First-principles data

Task: estimate the harmonic transition-state theory on optB88-vdW//rev-vdW-DF2 result for the reaction Ru(PhEt)(chd)* → Ru(cyclo[C(CHCH3)CHCHCHCHCH])(chd)* + H* on Ru(0001) precovered with 3.8 NH per nm² (1.59 nm² cell, PhEt: ethylbenzene, chd: 1,3-cyclohexadiene) (remark: the same calculation in rev-vdW-DF2 missed its lab check on clean surfaces' barriers; may be too fast, as any rise to the separated fragments isn't counted).
Answer: log10 of the forward rate constant in s⁻¹ at 200 °C 8.7, log10 of the forward rate constant in s⁻¹ at 300 °C 9.4 and log10 of the forward rate constant in s⁻¹ at 400 °C 9.9

Q: What does r2SCAN+rVV10 give for layered hexagonal (held flat) AlN with Mg on 8.33% of the cation sites and O on 8.33% of the anion sites (stress-free, one quasi-random Al44Mg4N44O4 cell)?
A: The cell volume normalized per cation site is 19.61 Å^3 and the axial ratio is 1.257.

Q: What does ωB97X-D3(BJ) give for the transition state of the gas-phase ligand exchange RhCp(CO)2 + Al(CH3)3 → Rh(CH3)(CO)2 + Al(CH3)2Cp (singlet path)?
A: The bond-forming Al···C distance is 2.50 angstrom and the Mayer bond order of the forming Al-C bond is 0.27.

Task: estimate the transition-state theory on rev-vdW-DF2//r2SCAN+rVV10 result for the reaction HfCp(NMe2)3 → C11H22HfN3* + H* (by C-H scission; HfCp(NMe2)3 = (cyclopentadienyl)tris(dimethylamido)hafnium) at a full inhibitor layer of aniline (bound by aniline → C6H6N* + ½ H2; 5.4 per nm²) on Cu (111), bare (1.48 nm² cell, gas at 10 Pa) (remark: not checked against measurements; a surface atom is drawn up, over an unknown barrier; from a constrained structure, not a true saddle; with estimated vibrations).
Answer: common logarithm of the forward reaction rate coefficient (per second, from the adsorbed state) at 250 °C -15.6

Task: estimate the rev-vdW-DF2//r2SCAN+rVV10 result for the ligand transfer F* + SiHCl(CH3)2 → Cl* + SiHF(CH3)2, which hands Cl to a top Zr atom (originally bonded to 5 F and 3 O) on fluorinated (-111) surface of monoclinic ZrO₂ with 18.0 F atoms per nm² (1.33 nm² cell) (remark: r2SCAN+rVV10 missed its lab check on barriers; a lower path may exist; the starting site has a lower form; the surface is metastable, as it has a lower form).
Answer: intrinsic activation energy (relative to the adsorbed reactant) 1.50 eV, TS energy relative to separated reactants 0.98 eV and reverse activation barrier relative to the adsorbed products 0.43 eV

Task: estimate the PBEsol + Boltzmann transport with a constant mean free path result for HgPt₂Se₃ [P-3m1, No. 164] (r2SCAN structure) (remark: the same calculation in r2SCAN missed its lab check).
Answer: Hall carrier density at 295 K from the absolute value of the average Hall coefficient 0.341 ×10²² cm⁻³ and 295 K Hall mobility per nm of MFP 2.62 cm2/V·s

Task: estimate the rev-vdW-DF2 result for outward migration of oxygen at the Al/Ni-terminated (110) surface of NiAl (the most weakly bound atom of an adsorbed layer of 10.0 O atoms/nm² (7 per cell), with the others left on the surface, from its most stable site 2.15 to 4.3 Å deep to that up to 2.15 Å deep) (remark: not checked against measurements).
Answer: overall energy barrier without zero-point correction 0.53 eV, ZPE correction to E_a -0.02 eV and rate prefactor ν at 300 °C 7.6e+12 s⁻¹

Task: estimate the ωB97M-V//ωB97X-D3(BJ) result for the gas-phase dissociative ionization e⁻ + Si(CH2Ph)F3 → Si(CH2Ph)F2 + F⁺ + 2 e⁻ (remark: not checked against measurements).
Answer: minimum energy thermochemically required for the reaction at 0 K 24.46 eV